Simulation summary

Calculations on Ca<sub>2</sub>Au<sub>4</sub>Al<sub>5</sub> (space group Fmmm) with r2SCAN meta-GGA yield an unscreened Drude plasma energy of 4.11 eV, an unscreened plasma energy (minimum over polarisation directions) of 3.25 eV, a lowest-energy plasmon of 11.99 eV, a plasmonic figure of merit −ε′/ε″ at 633 nm of 0.31, a solar absorptance of an opaque sample of 36 % and a VLT (10 nm film) of 22 %. Calculations on MnRuSi2 (space group P4/mmm) with r2SCAN meta-GGA yield an electronic DOS at the Fermi energy of 0.42 per eV per atom. With r2SCAN+rVV10, we obtain for Tl<sub>2</sub>AgCdBr<sub>5</sub> (space group Cmc2<sub>1</sub>) a number of 6s electrons per thallium atom in filled states of 2.0, an occupied Tl 6s band center relative to the valence band maximum of -3.74 eV, a number of 6p electrons per thallium atom in filled states of 0.9, a number of 4d electrons per silver atom in filled states of 9.9, an occupied Ag 4d band center relative to the valence band maximum of -2.21 eV and a number of 4d electrons per cadmium atom in filled states of 10. Calculations on LaCrTaO<sub>6</sub> (space group P-31c) with r2SCAN+U shifted to the HSE06 gap yield a long-wavelength limit of the optical refractive index n<sub>∞</sub> of 2.11, a clamped-ion dielectric permittivity ε(∞) of 4.43, a n(589 nm) of 2.19, a Δn (long-wavelength limit) of 0.085, a Δn at 589 nm of 0.087 and a direct absorption onset at α = 1 μm⁻¹ of 2.68 eV. Calculations on antiperovskite Lu<sub>3</sub>InN (space group Pm-3m) with r2SCAN meta-GGA yield a number of 5d electrons per lutetium atom in filled states of 1.9, a centroid of the occupied Lu 5d PDOS (E<sub>F</sub> = 0) of -2.86 eV, a number of 4f electrons per lutetium atom in filled states of 14, a centroid of the occupied Lu 4f PDOS (E<sub>F</sub> = 0) of -5.32 eV, a number of 5s electrons per indium atom in filled states of 1.0 and a centroid of the occupied In 5s PDOS (E<sub>F</sub> = 0) of -6.51 eV. With r2SCAN meta-GGA, we obtain for Nb<sub>3</sub>Ni<sub>5</sub>Sb<sub>5</sub> (space group C2) a hole effective mass along b of 0.74 m₀, a hole effective mass at 14° from the normal to the bc plane of 1.3 m₀ and an effective mass of holes at 14° to the c-axis of 6.6 m₀. Calculations on K<sub>3</sub>NpF<sub>6</sub> (space group P2<sub>1</sub>/c) with r2SCAN+U yield a cell volume per atom of 19.6 Å^3/atom. Calculations on Na<sub>2</sub>MgThTe<sub>4</sub> (space group P2/m) with r2SCAN+rVV10 yield a hull distance of 27 meV/atom, an E<sub>coh</sub> of 3.80 eV/atom, a calculated density of 5.41 g cm⁻³ and an energy of formation including the spin-orbit interaction of -1.241 eV/atom. With r2SCAN meta-GGA, we obtain for Sr4Ca3Sn3N2 (space group Cmmm) a shortest Sr–N bond length of 2.43 Å, a shortest Ca–N bond length of 2.45 Å, a closest Sn–Sn contact distance of 3.15 Å and a shortest Sr–Sn bond length of 3.40 Å. With r2SCAN+rVV10, we obtain for AuInS<sub>2</sub> (space group Pnma) a ΔE<sub>f</sub> of -0.42 eV/atom. With r2SCAN meta-GGA, we obtain for YAg2BiSe4 (space group P2/m) a number of 4d electrons per silver atom in filled states of 9.9, an occupied Ag 4d band center relative to the valence band maximum of -3.56 eV, a number of 4d electrons per yttrium atom in filled states of 1.7, a number of 6s electrons per bismuth atom in filled states of 2.0, an occupied Bi 6s band center relative to the valence band maximum of -10.71 eV and a number of 6p electrons per bismuth atom in filled states of 2.3. With r2SCAN meta-GGA, we obtain for Na<sub>3</sub>AgPu<sub>2</sub>S<sub>6</sub> (space group C2/m) an effective density of states in the valence band at 300 K of 5.5e+19 per cm³, an energy separation to the next valence band of the same spin of 0.25 eV and an energy separation between the spin-up and spin-down valence-band maxima of 0.40 eV. With r2SCAN+rVV10, we obtain for Ba<sub>2</sub>PmPaAs<sub>4</sub> (space group P2/m) an effective mass of holes in a direction inclined at 12° to [101] of 0.21 m₀, a hole effective mass along b of 0.41 m₀ and an effective mass of holes in a direction inclined at 9° to [10−1] of 0.88 m₀. With r2SCAN meta-GGA, we obtain for Sc6PtGa5 (space group Cmmm) a maximum ρλ over the transport axes of 40.9 ×10⁻¹⁶ Ω m². Calculations on TlInNpCl6 (space group P42nm) with r2SCAN+U yield a saturation magnetic polarisation J<sub>s</sub> of 0.11 T. With r2SCAN meta-GGA, we obtain for YHfPd<sub>2</sub> (space group R-3m) a CIE L* of 75, a colour parameter a* of 5, a CIELAB b* (+ yellow, − blue) of 8 and a C*<sub>ab</sub> of 10. With r2SCAN meta-GGA, we obtain for PmTb<sub>2</sub>HoN<sub>4</sub> (space group P2/m) a cell volume per atom of 15.2 Å^3/atom. With HSE06 hybrid DFT, we obtain for BaAuSb (space group P6<sub>3</sub>/mmc) a computed band-gap energy (incl. SOC) of 0.00 eV. Calculations on Sr<sub>3</sub>Mg<sub>9</sub>Ag<sub>2</sub> (space group Immm) with r2SCAN meta-GGA yield a number of 4d electrons per silver atom in filled states of 9.9 and a centroid of the occupied Ag 4d PDOS (E<sub>F</sub> = 0) of -5.01 eV. Calculations on Rb<sub>2</sub>CuAuI<sub>6</sub> (space group C2/m) with r2SCAN+rVV10 yield a magnitude of the Cu quadrupole coupling constant of 31.1 MHz and a Cu NQR frequency ν<sub>NQR</sub> (highest line) of 15.7 MHz. With r2SCAN shifted to the HSE06 gap, we obtain for beta-BaHf(PO<sub>4</sub>)<sub>2</sub> a long-wavelength limit of the optical refractive index n<sub>∞</sub> of 1.66, a clamped-ion dielectric permittivity ε(∞) of 2.77, a n(589 nm) of 1.68, a Δn (long-wavelength limit) of 0.028, a Δn at 589 nm of 0.029 and an Abbe no. of 59. Calculations on CaP<sub>15</sub> (space group P-1) with r2SCAN+rVV10 yield an elastic tensor component C<sub>44</sub> of 18.5 GPa, an elastic tensor component C<sub>55</sub> of 17.4 GPa, an elastic tensor component C<sub>66</sub> of 35.2 GPa, an elastic tensor component C<sub>14</sub> of -1.7 GPa, an elastic tensor component C<sub>15</sub> of -4.1 GPa and an elastic tensor component C<sub>16</sub> of 11.2 GPa. Calculations on Ca<sub>2</sub>Pd<sub>2</sub>Ag<sub>3</sub> (space group C2/m) with r2SCAN meta-GGA yield a cell volume per atom of 20.7 Å^3/atom. Calculations on Ba<sub>2</sub>TaO<sub>3</sub>N (space group Immm) with r2SCAN meta-GGA yield a barium electric field gradient (V<sub>zz</sub>) of -5.37 ×10²¹ V/m², an EFG asymmetry parameter η at the Ba site of 0.89, a magnitude of the Ba quadrupole coupling constant of 30.7 MHz, a Ba NQR frequency ν<sub>NQR</sub> (highest line) of 17.2 MHz, a tantalum electric field gradient (V<sub>zz</sub>) of -29.1 ×10²¹ V/m² and an EFG asymmetry parameter η at the Ta site of 0.81.